clean Cu(111) surface, band of the antisymmetric Mo-C stretch of C bonded to Mo and O (3 modes per cell) at the reacting site after the step Mo(CO)6 → Mo(CO)5* + CO*, 0.9 nm² surface cell by rev-vdW-DF2 (remark: the product may have lower forms) → ⟨d⟩ of the stretching bonds 2.063 Å
In on Hf's site near the interface of amorphous HfO2 on amorphous In3GaZn2O8, 1.2 Å into the amorphous HfO2 from interface 1, at a site bonded to 6 O, Fermi level at the VBM of amorphous In3GaZn2O8, against tetragonal In and hcp Hf by HISS (remark: one site in one model; a hybrid's energy for a metal is a doubtful reference; not checked against measurements) → ΔHf (q = 0) 8.43 eV, ΔHf (q = -1) 8.68 eV